First-principles data

[r2SCAN meta-GGA] monoclinic W₂Mo₃ (C2/m), (100) surface, film 19.4 angstroms in thickness (remark: doubtful: it includes the strain energy of another functional's geometry): surface energy γ = 3.19 J/m^2